Compound; Symmetry; Method; Remark; Calculated E_g [eV]; observed
AsBeNa; P4/nmm, #129; an optimally tuned hybrid with spin-orbit coupling; -; 2.14; -
Cu5O10Rb4; C2/m, #12; DFT-r2SCAN; -; 0.00; -
Ag2F6Na; P1, #1; DFT-r2SCAN; -; 0.00; -
Ba2LaTaO6; R-3; DFT-HSE06; -; 5.17; -
Ir2P2Sr; P3121, #152; DFT-r2SCAN; -; 0.38; -
tetragonal TlSe; I4/mcm; DFT-HSE06; -; 0.48; band gap = 0.75 eV (tetragonal)
CuNa2P; Cmcm, #63; DD-r2SCANH with spin-orbit coupling; -; 1.40; -
orthorhombic SSn; Pnma, #62; DFT-HSE06; -; 1.18; band gap = 1.08 eV (300 K, optical absorption)
Al2Si2O5(OH)4; P1; DFT-HSE06; -; 7.08; -
CsCrBr3; P4/mbm; r2SCAN+U+rVV10; -; 0.00; -
CeCoZn; P-62m, #189; DFT-PBE; -; 0.00; -
CaO5SiSn; C2/c, #15; r2SCANh; -; 5.24; -
LiTlMgTe2; I-4m2; HSEsol; -; 2.02; -
K5Na3S4; P-42m, #111; HSEsol; -; 3.41; -
La2HfN2Te2; I4/mmm; r2SCAN+rVV10; -; 0.86; -
F3FeNa; Cmcm, #63; DFT-r2SCAN; -; 1.14; -
AsB; P63mc, #186; DFT-HSE06; -; 1.91; AsB (zincblende, F-43m): band gap = 1.82 eV
LiPt2Se3; P-3m1, #164; DFT-HSE06; -; 1.16; -
LuGaO3; R-3; DFT-HSE06; -; 5.59; -
AlNa3P2; Ibam, #72; HSEsol; -; 2.15; -
K3PrS3; R3c, #161; DFT-HSE06; 4f levels left out; 3.12; -
HfOsAl; Pnma; DFT-r2SCAN; -; 0.00; -
K2LiO4V; C2/m, #12; DD-r2SCANH; -; 7.76; -
Li5N3Ti; Imm2, #44; DFT-HSE06; -; 3.78; -
NaMnSb; P4/nmm; DFT-HSE06; -; 1.33; -
Ga2HLa; P3m1, #156; DFT-r2SCAN; -; 0.00; -
AuGa2Pd2Sr; Imma, #74; DFT-r2SCAN; -; 0.00; -
BeFO3P; P21, #4; an optimally tuned hybrid; -; 11.15; -
ClO4Rb; Pnna, #52; DD-r2SCANH with spin-orbit coupling; -; 10.84; -
BC4SSi4; P3m1, #156; r2SCAN+rVV10; -; 2.07; -
As2CdO6; P-31m, #162; r2SCANh; -; 4.10; -
O2Sr; I4/mmm, #139; DFT-r2SCAN; -; 3.48; -